Calculated properties

TiVGe [P4/nmm]; r²SCAN; log moment slope with log volume: 13.4; hydrostatic bulk modulus: 147 GPa
Ag₄Ga₂In [#1]; r²SCAN; electrons per atom (filled shells, Ag 4d): 9.8; band centre from the Fermi level (filled shells, Ag 4d): -5.24 eV; electrons per atom (filled shells, In 5s): 1.3; band centre from the Fermi level (filled shells, In 5s): -5.74 eV; electrons per atom (filled shells, In 5p): 2.3; band centre from the Fermi level (filled shells, In 5p): -3.51 eV
Al₅Ge₅V₂ [#63]; r²SCAN; states at the Fermi level per eV per atom of its element (V 3d): 0.69; states at the Fermi level per eV per atom of its element (Al 3p): 0.12; states at the Fermi level per eV per atom of its element (Ge 4s): 0.037; states at the Fermi level per eV per atom of its element (Ge 4p): 0.19
B₃IrRh₃ [#148]; r²SCAN; electrons per atom (filled shells, Rh 4d): 8.2; band centre from the Fermi level (filled shells, Rh 4d): -3.10 eV; electrons per atom (filled shells, Ir 5d): 7.8; band centre from the Fermi level (filled shells, Ir 5d): -4.18 eV; electrons per atom (filled shells, B 2p): 2.4; band centre from the Fermi level (filled shells, B 2p): -5.40 eV
Cu₂MgS₃SeSi [#8]; r²SCAN; hole mass (along b): 0.96 m_e; hole mass (at 3° from c): 1.3 m_e; hole mass (at 3° from the normal to the bc plane): 1.6 m_e
Nb₂PdSe₆ [#12]; r2SCAN+rVV10 (remark: metallic, and in good metals electrons carry most of the heat); bulk over shear modulus: 1.89; longitudinal sound speed: 3.33 km/s; transverse sound speed: 1.86 km/s; mean sound speed: 2.07 km/s; Debye temperature: 219 K; minimum lattice thermal conductivity: 0.50 W/(m K)
CoO₄Sb [#65]; HSE06; calculated least direct gap: 2.29 eV; calculated band gap with spin-orbit coupling: 2.31 eV; calculated least direct gap with spin-orbit coupling: 2.31 eV
BaGe₂Ru₂ [#139]; r²SCAN; mean Bader basin volume (Ba): 25.7 Å³; mean Bader basin volume (Ru): 20.2 Å³; mean Bader basin volume (Ge): 20.2 Å³
YAu4Sn2 [R-3m]; r²SCAN; interband ε2 (3 eV): 8.6; interband ε2 (5 eV): 6.6
Cs2Sn2O3 [Pnma]; HSE06; calculated least direct gap: 3.45 eV; calculated band gap with spin-orbit coupling: 3.41 eV; calculated least direct gap with spin-orbit coupling: 3.45 eV
AuCuSe₃Te [#11]; r²SCAN; bulk modulus: 35 GPa
YTe [P-6m2]; r2SCAN+rVV10; sizes of spin moments (with spin-orbit coupling, Y): 0.32 μB; net spin moment (with spin-orbit coupling): 0.82 μB per formula unit
Ta5Nb7 [Cmmm]; r²SCAN; mean Bader basin volume (Ta): 18.7 Å³; mean Bader basin volume (Nb): 17.5 Å³
CaRu₄Sn₆ [#121]; r²SCAN; quadrupole coupling size (Ru): 64.1 MHz; highest NQR line (Ru): 18.7 MHz
MgAlO(PO4) [P21/c]; r²SCAN; bulk modulus: 90 GPa
C₂₂H₃₀CuN₄O₁₄S₂ [#2]; r2SCAN+rVV10; distance to the next valence band of its spin: 0.87 eV; distance to the valence top of the other spin: 0.35 eV